1. hexagonal CrSi$_2$, Ag incorporated on the Si sublattice ($\mathrm{Ag_{Si}}$), on 1 of 18 sublattice sites: OFR2 (remark: doubtful: it includes the strain energy of another functional's geometry) substitution energy 2.7 eV
2. Cu3 P1 Se4 (Pmn2$_1$, No. 31), Sn incorporated on the Se sublattice ($\mathrm{Sn_{Se}}$) (site 2 of 3), on 1 of 16 sublattice sites: MS-B86bl (remark: doubtful: it includes the strain energy of another functional's geometry) substitution energy 1.3 eV
3. In2 N1 P1 (P3m1, No. 156), C incorporated on the P sublattice ($\mathrm{C_{P}}$) (site 1 of 2), on 1 of 8 sublattice sites: LDA (remark: doubtful: it includes the strain energy of another functional's geometry) substitution energy 2.4 eV
4. molybdenum gallium silicide Mo$_6$GaSi (Pm$\bar{3}$, No. 200), As incorporated on the Si sublattice ($\mathrm{As_{Si}}$), on 1 of 4 sublattice sites: MACE-MPA-0 (machine-learned potential) substitution energy 1.2 eV
5. Ge2 Si5 Sn1 (Pmm2, No. 25), As incorporated on the Ge sublattice ($\mathrm{As_{Ge}}$) (site 2 of 2), on 1 of 8 sublattice sites: GGA-PBEsol (remark: doubtful) substitution energy 0.4 eV
6. enargite-type Cu$_3$SbS$_4$, Cd incorporated on the Sb sublattice ($\mathrm{Cd_{Sb}}$), on 1 of 4 sublattice sites: r2SCAN+D3(BJ) (remark: doubtful: it includes the strain energy of another functional's geometry) substitution energy -0.4 eV
7. W2GeSi3 (P21/m), Sb substituting for Ge, 1 in 4: GGA-PBEsol substitution energy 1.8 eV
8. Cr$_3$Ir intermetallic (Pm$\bar{3}$n, No. 223), Al incorporated on the Ir sublattice ($\mathrm{Al_{Ir}}$), on 1 of 8 sublattice sites: r2SCAN+rVV10+SOC substitution energy -0.1 eV
9. TlHgAsS3 (Cmce), Ga substituting for Hg, 1 in 4: SevenNet-0 (machine-learned potential) substitution energy -1.3 eV
10. In2Al2PSb3 (P1), Te substituting for Sb (site 1 of 3), 1 in 12: HSE substitution energy 0.4 eV
11. Fe3 O3 Se2 Sr2 (Pbam, No. 55), As incorporated on the Se sublattice ($\mathrm{As_{Se}}$), on 1 of 8 sublattice sites: r²SCAN substitution energy 1.1 eV
12. L12 FePd3 (Pm-3m), Zn substituting for Pd, 1 in 24: GGA-PBEsol substitution energy -0.6 eV
13. S1 Se1 Te2 Zn4 (R3m, No. 160), Br incorporated on the Se sublattice ($\mathrm{Br_{Se}}$) (site 2 of 2), on 1 of 6 sublattice sites: GGA-PBEsol substitution energy 1.2 eV
14. Nb$_2$GaC MAX phase (P6$_3$/mmc, No. 194), Au incorporated on the Nb sublattice ($\mathrm{Au_{Nb}}$), on 1 of 16 sublattice sites: HSE substitution energy 3.7 eV
15. indium gallium aluminum phosphide InGa$_2$AlP$_4$ (P3m1, No. 156), Pb incorporated on the In sublattice ($\mathrm{Pb_{In}}$), on 1 of 4 sublattice sites: r2SCAN+SOC substitution energy 2.0 eV
16. BeZn4S5 (I-4m2), boron incorporated on the zinc sublattice (site 2 of 2), 1 in 20: MACE-MPA-0 (machine-learned potential) substitution energy 2.0 eV
17. α-Ta, substitutional Na atom ($\mathrm{Na_{Ta}}$), on 1 of 32 sublattice sites: MACE-MPA-0 (machine-learned potential) substitution energy 3.0 eV
18. magnesium zinc sulfide MgZn$_2$S$_3$ (Cm, No. 8), Cd incorporated on the Zn sublattice ($\mathrm{Cd_{Zn}}$), on 1 of 10 sublattice sites: GGA-PBEsol (remark: doubtful: it relaxed to a cell whose proportions differ from the given one's by over 8%) substitution energy 0.4 eV
19. rock-salt ZnO (Fm-3m), Ca substituting for Zn, 1 in 27: HSE (remark: doubtful: it includes the strain energy of another functional's geometry) substitution energy -2.8 eV
20. B11 TiAu (P4/nmm), Mg substituting for Ti, 1 in 16: PET-MAD-S 1.6 (machine-learned potential) substitution energy 0.8 eV
21. C1 Mo2 N3 Ti2 (P3m1, No. 156), Nb incorporated on the Ti sublattice ($\mathrm{Nb_{Ti}}$) (next to 3 C and 3 N), on 1 of 8 sublattice sites: r²SCAN (remark: doubtful: the cells may differ in a second way, such as a distortion that only some of them made, so their differences needn't come from the stated change) substitution energy 1.1 eV
22. C1 Hf1 S1 Zr1 (P$\bar{3}$m1, No. 164), Te incorporated on the S sublattice ($\mathrm{Te_{S}}$), on 1 of 8 sublattice sites: HSE substitution energy 2.7 eV
23. C1 Ce1 Mo2 Si2 (P4/mmm, No. 123), Ga incorporated on the Si sublattice ($\mathrm{Ga_{Si}}$), on 1 of 8 sublattice sites: r²SCAN substitution energy 0.3 eV
24. Cu1 Hf1 N1 S1 (R$\bar{3}$m, No. 166), As incorporated on the S sublattice ($\mathrm{As_{S}}$), on 1 of 8 sublattice sites: HSE substitution energy 2.1 eV
25. Ge2 N8 Si3 Zr1 (Imm2, No. 44), C incorporated on the N sublattice ($\mathrm{C_{N}}$) (next to 1 Ge and 3 Si), on 1 of 16 sublattice sites: r2SCAN+rVV10 (remark: doubtful: it includes the strain energy of another functional's geometry) substitution energy 3.5 eV
26. MgTiZn$_2$ intermetallic (P4/mmm, No. 123), Hg incorporated on the Zn sublattice ($\mathrm{Hg_{Zn}}$), on 1 of 16 sublattice sites: r²SCAN substitution energy 0.2 eV
27. CdO (Fm-3m), N substituting for O, 1 in 16: r²SCAN substitution energy 4.9 eV
28. hafnium tantalum vanadium silicide HfTaVSi$_6$ (P2, No. 3), As incorporated on the Si sublattice ($\mathrm{As_{Si}}$) (next to 1 Hf, 5 Si, 1 Ta and 3 V), on 1 of 24 sublattice sites: r²SCAN substitution energy 0.2 eV
29. beryllium copper gallium telluride Be$_2$CuGaTe$_4$ (I$\bar{4}$2m, No. 121), Se incorporated on the Te sublattice ($\mathrm{Se_{Te}}$), on 1 of 16 sublattice sites: r²SCAN substitution energy -0.5 eV
30. rhodium platinum germanide RhPtGe$_2$ (Pmn2$_1$, No. 31), Ag incorporated on the Rh sublattice ($\mathrm{Ag_{Rh}}$), on 1 of 8 sublattice sites: LDA (remark: doubtful: it includes the strain energy of another functional's geometry) substitution energy 1.5 eV
31. Ti$_2$Co intermetallic (Fd$\bar{3}$m, No. 227), Bi incorporated on the Ti sublattice ($\mathrm{Bi_{Ti}}$) (6-fold site), on 1 of 16 sublattice sites: vdW-DF2 substitution energy 1.6 eV
32. tantalum niobium carbide TaNbC$_2$ (P$\bar{3}$m1, No. 164), Cl incorporated on the C sublattice ($\mathrm{Cl_{C}}$) (next to 4 Nb and 1 Ta), on 1 of 16 sublattice sites: r²SCAN (remark: doubtful) substitution energy 3.0 eV